According to DFT-PBEsol, Zn3S2Se [P3m1] has a cell volume per atom of 20.2 Å³/atom.